Within r2SCAN+D3(BJ)-ATM, InMgRbBr₆ (P312, No. 149) is found to have a static dielectric constant of 6.
Within PBEsol, HgNa₂SiS₃Se (Cm, No. 8) is found to have a static dielectric constant of 11.